Calculated properties

According to PBEsol+DMFT, Mn2Ir3Zn (P4/mmm) (remark: not the ground state) has a largest screened d-shell local moment in the paramagnetic phase of 1.281 μB, a largest equal-time local magnetic moment of any d shell of 2.388 μB and a ratio of the quasiparticle effective mass to the band mass of 2.248.